Calculated properties

Within r²SCAN, a Ga atom (bonded to 4 O; to 5 O without the defect; 3.48 Å from the defect) at an O vacancy (charge +2; the missing O was bonded to 1 In, 1 Ga and 1 Zn; nearest metals Ga at 2.1 Å, Zn at 2.1 Å, In at 2.5 Å, Ga at 3.0 Å and Zn at 3.4 Å) in InGaZnO$_{4}$ (amorphous) (remark: not checked against measurements; a learned potential made the glass; without the cell's charged background, about 0.2 eV higher per unit of positive charge; with the core hole its sign may differ) is found to have an initial-state Ga 1s binding-energy shift (relative to its element's mean in the defect-free film) of 0.48 eV and an initial-state Ga 1s binding-energy shift (relative to the same atom without the defect) of 0.08 eV. Within r²SCAN, a Ga atom (with a share of the trapped electrons; neighbours O at 1.85, 1.87 and 1.96 Å; nearest metal In at 2.74 Å; 3.33 Å from the defect) at interstitial H (charge -1; as a hydroxyl; nearest metals In at 2.5 Å, In at 2.7 Å, Zn at 2.7 Å, In at 2.8 Å and Ga at 3.0 Å) in non-crystalline In–Ga–Zn oxide with [In]:[Ga]:[Zn] = 2:1:1 (remark: not checked against measurements; a learned potential made the glass; metals trap two of the electrons, and in HSE06 such forms are almost never as stable as charge +1; includes a lasting rearrangement of the glass; without the cell's charged background, about 0.2 eV higher per unit of positive charge; with the core hole its sign may differ) is found to have an initial-state Ga 1s binding-energy shift (relative to its element's mean in the defect-free film) of 0.32 eV and an initial-state Ga 1s binding-energy shift (relative to the same atom without the defect) of 0.47 eV. Within r²SCAN, a Ga atom (bonded to 4 O; 3.27 Å from the defect) at interstitial H (charge -1; as H on metal; nearest metals In at 1.7 Å, Ga at 2.5 Å, Ga at 2.6 Å, Ga at 3.3 Å and Ga at 3.3 Å) in non-crystalline In–Ga–Zn oxide with [In]:[Ga]:[Zn] = 2:2:1 (remark: not checked against measurements; a learned potential made the glass; the structure isn't a minimum in HSE06; usually not the lowest form at this charge; without the cell's charged background, about 0.2 eV higher per unit of positive charge; with the core hole its sign may differ) is found to have an initial-state Ga 1s binding-energy shift (relative to its element's mean in the defect-free film) of -0.51 eV and an initial-state Ga 1s binding-energy shift (relative to the same atom without the defect) of -0.34 eV. A Ga atom (bonded to 4 O; 3.82 Å from the defect) at an O vacancy (charge 0; the missing O was bonded to 4 Ga; nearest metals Ga at 1.4 Å, Ga at 2.0 Å, Ga at 2.1 Å, Ga at 2.2 Å and Ga at 3.4 Å) in Ga$_{2}$O$_{3}$ (amorphous) was studied in r²SCAN (remark: not checked against measurements; a learned potential made the glass; with the core hole its sign may differ), where its initial-state Ga 1s binding-energy shift (relative to its element's mean in the defect-free film) equals -0.41 eV and its initial-state Ga 1s binding-energy shift (relative to the same atom without the defect) equals -0.13 eV. A Ga atom (bonded to 4 O; 3.14 Å from the defect) at an O vacancy (charge +2; the missing O was bonded to 1 Ga and 2 Zn; nearest metals Zn at 1.9 Å, Zn at 2.1 Å, Ga at 2.6 Å, Ga at 3.1 Å and Zn at 3.2 Å) in non-crystalline In–Ga–Zn oxide with [In]:[Ga]:[Zn] = 1:1:2 was studied in r²SCAN (remark: not checked against measurements; a learned potential made the glass; without the cell's charged background, about 0.2 eV higher per unit of positive charge; with the core hole its sign may differ), where its initial-state Ga 1s binding-energy shift (relative to its element's mean in the defect-free film) equals 0.14 eV and its initial-state Ga 1s binding-energy shift (relative to the same atom without the defect) equals 0.22 eV. Within r²SCAN, a Ga atom (neighbours O at 1.81, 1.82, 1.87 and 1.91 Å; nearest metal Zn at 3.08 Å; 2.39 Å from the defect) at interstitial H (charge +1; as a hydroxyl; nearest metals Ga at 2.4 Å, Zn at 2.5 Å, Ga at 2.9 Å, In at 3.0 Å and In at 3.0 Å) in non-crystalline In–Ga–Zn oxide with [In]:[Ga]:[Zn] = 1:3:2 (remark: not checked against measurements; a learned potential made the glass; without the cell's charged background, about 0.2 eV higher per unit of positive charge; with the core hole its sign may differ) is found to have an initial-state Ga 1s binding-energy shift (relative to its element's mean in the defect-free film) of 0.46 eV and an initial-state Ga 1s binding-energy shift (relative to the same atom without the defect) of 0.71 eV. Within r²SCAN, a Ga atom (bonded to 5 O; 3.10 Å from the defect) at an O vacancy (charge 0; the missing O was bonded to 2 Ga and 1 Zn; nearest metals Zn at 1.6 Å, Ga at 1.6 Å, Ga at 1.6 Å, Ga at 3.1 Å and Ga at 3.3 Å) in amorphous In-Ga-Zn oxide (In:Ga:Zn = 1:2:1) (remark: not checked against measurements; a learned potential made the glass; with the core hole its sign may differ) is found to have an initial-state Ga 1s binding-energy shift (relative to its element's mean in the defect-free film) of 0.16 eV and an initial-state Ga 1s binding-energy shift (relative to the same atom without the defect) of -0.02 eV. A Ga atom (bonded to 5 O; 3.26 Å from the defect) at interstitial H (charge +1; as a hydroxyl; nearest metals Zn at 2.4 Å, Ga at 2.5 Å, In at 2.6 Å, In at 2.9 Å and Ga at 3.0 Å) in non-crystalline In–Ga–Zn oxide with [In]:[Ga]:[Zn] = 3:2:1 was studied in r²SCAN (remark: not checked against measurements; a learned potential made the glass; without the cell's charged background, about 0.2 eV higher per unit of positive charge; with the core hole its sign may differ), where its initial-state Ga 1s binding-energy shift (relative to its element's mean in the defect-free film) equals 0.02 eV and its initial-state Ga 1s binding-energy shift (relative to the same atom without the defect) equals 0.16 eV.